Simulation summary

ScInAlN3 (P3m1) by DFT-LDA (remark: doubtful: it includes the strain energy of another functional's geometry) => ΔHf -1.2 eV/atom
In2GaAl3N6 (Cm) by PET-MAD-S 1.6 (machine-learned potential) => ΔHf -0.9 eV/atom